Computed values

With r2SCAN meta-GGA, we obtain for a Ga atom (bonded to 4 O; 3.60 Å from the defect) at interstitial H (charge +1; as a hydroxyl; nearest metals Ga at 2.3 Å, Zn at 2.5 Å, Zn at 2.7 Å, In at 2.8 Å and In at 3.5 Å) in a-InGaZnO4 cooled at a rate of 270 × 10¹² K/s (remark: not checked against measurements; a learned potential made the glass; includes a lasting rearrangement of the glass; without the cell's charged background, about 0.2 eV higher per unit of positive charge; with the core hole its sign may differ) a Ga 1s XPS binding energy shift (initial-state approximation) referenced to the mean of all Ga sites in the defect-free film of -0.14 eV and an initial-state Ga 1s core-level shift (CLS) from the same atom's binding energy in the pristine structure of 0.00 eV.